Computed values

| crystal | space group | system | theory | result |
|---|---|---|---|---|
| BaAlSi | P-6m2 | - | DFT (r2SCAN) | bulk modulus 52 GPa |
| Ba2SrAs4 | Fdd2 | (110) surface | r²SCAN+rVV10 | surface energy 0.62 J/m² |
| trigonal BiCdSbO₆ | P312 | - | hybrid DFT (HSE06) | volume 13.5 Å³ per atom |
| monoclinic HfSe₂I₂ | C2/m | - | r²SCAN+rVV10 | energy of formation -0.96 eV per atom |